Calculated properties

Crystal & System & Functional & Remark & Shortest bond from adsorbate O to surface Ru [Å] \\
\hline
AlMe2(OiPr) adsorbed on bare Ru(0001) & coverage 0.99 per nm², intact & vdW-DF2 & at best metastable, as a reacted form is lower in r2SCAN+rVV10 & 2.20 \\